First-principles data

* orthorhombic TiSe5 (space group Cmcm): r²SCAN+rVV10 phonon free energy at 50 K 29 meV/atom, phonon free energy at 100 K 24 meV/atom, phonon free energy at 200 K 3 meV/atom, phonon free energy at 298 K -29 meV/atom, phonon free energy at 600 K -170 meV/atom, phonon free energy at 1000 K -416 meV/atom
* Ca3Si2O7 (space group P21/c): r2SCAN meta-GGA phonon free energy at 50 K 80 meV/atom, phonon free energy at 100 K 78 meV/atom, phonon free energy at 200 K 71 meV/atom, phonon free energy at 298 K 56 meV/atom, phonon free energy at 600 K -23 meV/atom, phonon free energy at 1000 K -180 meV/atom
* orthorhombic CrAlPt2O8 (space group Immm): r2SCAN meta-GGA phonon free energy at 50 K 81 meV/atom, phonon free energy at 100 K 80 meV/atom, phonon free energy at 200 K 75 meV/atom, phonon free energy at 298 K 63 meV/atom, phonon free energy at 600 K -5 meV/atom, phonon free energy at 1000 K -150 meV/atom
* rhombohedral SnCoF6 (space group R-3): r²SCAN+U phonon free energy at 50 K 53 meV/atom, phonon free energy at 100 K 50 meV/atom, phonon free energy at 200 K 38 meV/atom, phonon free energy at 298 K 17 meV/atom, phonon free energy at 600 K -86 meV/atom, phonon free energy at 1000 K -280 meV/atom